| Crystal | Symmetry | Case | Theory | Remark | Result |
|---|---|---|---|---|---|
| HfO2 | Pca21 | N on O's site, charge +2, spin 1/2, on the O site with 3 Hf at a mean 2.10 Å, about C1 symmetry, nucleus: O with 1 N at 1.39 Å and 3 Hf at 2.21 to 2.42 Å, 1.39 Å from the atom with the most spin | r²SCAN on HSE06 geometries | the electron may be partly the host's own; in a test radical the isotropic part was over 25% off the all-electron value | isotropic ¹⁷O HFCC -23.2 MHz; axial component of the ¹⁷O hyperfine tensor, (A∥ − A_iso)/2 -23.5 MHz |
| monoclinic ZnGaInO4 | P2/m, #10 | Fe_Ga, Ga and Zn ordered in rows, charge +1, spin 2, about Cs symmetry, nucleus: O with 1 Fe at 1.89 Å, 1 Ga at 1.92 Å and 1 Zn at 2.02 Å, 1.89 Å from the atom with the most spin, mean of 2 alike | HSE06 | - | isotropic ¹⁷O HFCC -13.3 MHz; axial component of the ¹⁷O hyperfine tensor, (A∥ − A_iso)/2 -1.67 MHz; ¹⁷O quadrupolar coupling constant CQ 5.08 MHz; EFG asymmetry parameter η 0.49; net spin within the atom's Voronoi cell 0.129 electrons; atomic s spin population ρs (PAW sphere) 0.006 electrons |
| alpha-quartz SiO2 | P3221 | B on Si's site next to F on O's site, charge -1, spin 1/2, about C1 symmetry, nucleus: O with 2 Si at 1.61 Å, 3.91 Å from the atom with the most spin | DD-PBE0 on HSE06 geometries | this charge is never the stable one | isotropic ¹⁷O HFCC -4.00 MHz; axial component of the ¹⁷O hyperfine tensor, (A∥ − A_iso)/2 -0.61 MHz; ¹⁷O quadrupolar coupling constant CQ -5.43 MHz; net spin within the atom's Voronoi cell 0.003 electrons |
| B4 ZnO | - | N_O, charge 0, spin 1/2, about Cs symmetry, nucleus: O with 4 Zn at 1.97 to 1.99 Å, 3.16 Å from the atom with the most spin, mean of 2 alike | r²SCAN on HSE06 geometries | its structure isn't quite that of the measured centre; in a test radical the isotropic part was over 25% off the all-electron value | isotropic ¹⁷O HFCC -8.02 MHz; axial component of the ¹⁷O hyperfine tensor, (A∥ − A_iso)/2 -5.53 MHz |
| alpha-quartz GeO2 | P3_121, #152 | H_i, charge 0, spin 1/2, about C1 symmetry, nucleus: O with 2 Ge at 1.74 to 1.82 Å, 1.82 Å from the atom with the most spin | PBEsol on HSE06 geometries | this charge is never the stable one | isotropic ¹⁷O HFCC -63.6 MHz; axial component of the ¹⁷O hyperfine tensor, (A∥ − A_iso)/2 -24.6 MHz; net spin within the atom's Voronoi cell 0.152 electrons |
| cubic Y2O3 | - | Vac_O-Vac_O pair, charge -1, spin 1/2, about C2 symmetry, nucleus: O with 4 Y at 2.24 to 2.29 Å, 4.29 Å from the atom with the most spin, mean of 2 alike | r²SCAN on HSE06 geometries | in a test radical the isotropic part was over 25% off the all-electron value | isotropic ¹⁷O HFCC -10.1 MHz; axial component of the ¹⁷O hyperfine tensor, (A∥ − A_iso)/2 -1.98 MHz |
| corundum (Al2O3) | - | C_Al, charge +2, spin 1/2, about C1 symmetry, nucleus: O with 4 Al at 1.88 to 2.04 Å, 2.44 Å from the atom with the most spin | HSE06 | - | isotropic ¹⁷O HFCC -23.4 MHz; axial component of the ¹⁷O hyperfine tensor, (A∥ − A_iso)/2 -27.1 MHz; ¹⁷O quadrupolar coupling constant CQ -1.06 MHz; EFG asymmetry parameter η 0.89; net spin within the atom's Voronoi cell 0.155 electrons; atomic s spin population ρs (PAW sphere) 0.004 electrons |
| sinoite (Si2N2O) | - | H_i-H_i pair, charge +1, spin 1/2, about C1 symmetry, nucleus: O with 2 Si at 1.62 to 1.63 Å, 2.22 Å from the atom with the most spin | HSE06 | this charge is never the stable one | isotropic ¹⁷O HFCC -28.5 MHz; axial component of the ¹⁷O hyperfine tensor, (A∥ − A_iso)/2 -7.27 MHz; ¹⁷O quadrupolar coupling constant CQ -5.28 MHz; EFG asymmetry parameter η 0.03; net spin within the atom's Voronoi cell 0.039 electrons; atomic s spin population ρs (PAW sphere) 0.003 electrons |
| tetragonal ZrSiO4 | I4_1/amd, #141 | Vac_O, charge -1, spin 1/2, about Cs symmetry, nucleus: O with 1 Si at 1.64 Å and 2 Zr at 2.11 to 2.25 Å, 2.25 Å from the atom with the most spin | r²SCAN on HSE06 geometries | in a test radical the isotropic part was over 25% off the all-electron value | isotropic ¹⁷O HFCC -0.61 MHz; axial component of the ¹⁷O hyperfine tensor, (A∥ − A_iso)/2 -1.68 MHz |
| HfZrO4 | Pc | N on O's site, polar orthorhombic phase, Hf and Zr in alternate (001) planes, charge 0, spin 1/2, on the O site with 2 Hf and 1 Zr at a mean 2.11 Å, about C1 symmetry, nucleus: O with 2 Zr at 2.13 to 2.26 Å and 2 Hf at 2.14 to 2.24 Å, 2.78 Å from the atom with the most spin | PBEsol on HSE06 geometries | this charge is never the stable one | isotropic ¹⁷O HFCC -9.06 MHz; axial component of the ¹⁷O hyperfine tensor, (A∥ − A_iso)/2 -4.98 MHz; ¹⁷O quadrupolar coupling constant CQ -1.56 MHz; net spin within the atom's Voronoi cell 0.031 electrons |
| rutile TiO2 | P42/mnm | interstitial H next to interstitial H, charge +1, spin 1/2, about C1 symmetry, nucleus: O with 3 Ti at 1.89 to 2.04 Å and 1 H at 2.01 Å, 2.04 Å from the atom with the most spin | PBEsol on HSE06 geometries | this charge is never the stable one | isotropic ¹⁷O HFCC 3.75 MHz; axial component of the ¹⁷O hyperfine tensor, (A∥ − A_iso)/2 -1.78 MHz; ¹⁷O quadrupolar coupling constant CQ -1.10 MHz; net spin within the atom's Voronoi cell 0.010 electrons |
| β-Ga2O3 | C2/m, #12 | Vac_O, charge +1, spin 1/2, on the O site with 3 Ga at a mean 1.91 Å, about Cs symmetry, nucleus: O with 3 Ga at 1.84 to 1.95 Å, 1.84 Å from the atom with the most spin, mean of 2 alike | PBEsol on HSE06 geometries | this charge is never the stable one | isotropic ¹⁷O HFCC -42.0 MHz; axial component of the ¹⁷O hyperfine tensor, (A∥ − A_iso)/2 -8.76 MHz; ¹⁷O quadrupolar coupling constant CQ 6.62 MHz; net spin within the atom's Voronoi cell 0.057 electrons |
| A-La2O3 | - | Vac_O, charge -1, spin 1/2, on the O site with 6 La at a mean 2.73 Å, about C3v symmetry, nucleus: O with 4 La at 2.31 to 2.42 Å, 2.42 Å from the atom with the most spin, mean of 3 alike | HSE06 | this charge is never the stable one; the defect's images may have set the spin's place | isotropic ¹⁷O HFCC -2.33 MHz; axial component of the ¹⁷O hyperfine tensor, (A∥ − A_iso)/2 -3.48 MHz; ¹⁷O quadrupolar coupling constant CQ 1.07 MHz; EFG asymmetry parameter η 0.57; net spin within the atom's Voronoi cell 0.070 electrons; PAW-sphere p spin population of the atom 0.013 electrons |
| rock-salt MgO | - | H_i-Vac_Mg pair, charge +1, spin 1, about Cs symmetry, nucleus: O with 5 Mg at 2.12 to 2.24 Å, with the most spin | r²SCAN on HSE06 geometries | HSE06, which gave the structure, may spread the hole too far; in a test radical the isotropic part was over 25% off the all-electron value | isotropic ¹⁷O HFCC -38.0 MHz; axial component of the ¹⁷O hyperfine tensor, (A∥ − A_iso)/2 -44.7 MHz |